Simulation summary

## BiAuTe in P3m1, no. 156
r2SCAN+rVV10 results
field gradient Vzz (Bi): 6.31 ×10²¹ V/m²
field gradient's asymmetry (Bi): 0.00
quadrupole coupling size (Bi): 64.3 MHz
highest NQR line (Bi): 10.7 MHz
field gradient Vzz (Te): 8.40 ×10²¹ V/m²
field gradient's asymmetry (Te): 0.00